Computed values

Ti5Nb [Pmmm, orthorhombic], +2.4% (010) biaxial strain / PET-MAD-S 1.6 (machine-learned potential) / volume: 17.8 Å^3/atom